Computed values

Formula & Space group & Method & Result & expt. \\
\hline
NaBC4N4 & Fd-3m & r2SCAN & G-modulus 2 GPa; modulus of elasticity 7 GPa & - \\
Ce$_5$Si$_3$ & I4/mcm, #140 & r2SCAN & density 6.52 g/cm3; decomposition energy (negative if stable) -23 meV per atom; cohesive energy (E$_{coh}$) 4.87 eV/atom; density of states at the Fermi energy 1.16 per eV per atom & density 6.079 g/cm³ (X-ray) \\